First-principles data

* α-cristobalite SiO2(101) with 4.9 single silanols per nm², reaction O-Ta(NMe2)4* + H → O-Ta(NMe2)3* + HNMe2 (ligand's removal by a hydrogen atom; following O-H* + Ta(NMe2)5 → O-Ta(NMe2)4* + HNMe2; the grafted Ta is bonded to one O of the surface), 1.63 nm² cell: r2SCAN+rVV10 zero-point correction to the transition-state energy (relative to the separated reactants) 0.13 eV